First-principles data

formula, symmetry, system, functional, calculated band gap [eV]
thallium zinc iodide TlZn2I5, C2, on the lattice of CsZn2I5, HSE06, 4.04
RbKCdTe, F-43m, -, LDA, 1.42
Ag2CdZn3Ga2S8, P1, at 8 GPa, HSE06, 3.01
Y2SeH4, R-3m, on the lattice of La2SeH4, HSE06, 2.14